{"formula": "Ag3InGa2Se6", "sg": "I-4", "xc": "r2SCAN+rVV10", "r.m.s. amplitude of thermal vibration of Se along the c-axis at T = 298 K [Å]": 0.151, "Se RMS displacement ⊥ c at 298 K [Å]": 0.130}
{"formula": "Ca2IrO4", "sg": "Cmmm", "xc": "r²SCAN", "remark": "has imaginary modes; without LO-TO splitting", "maximum zone-center phonon frequency (no LO-TO splitting) [1/cm]": 575}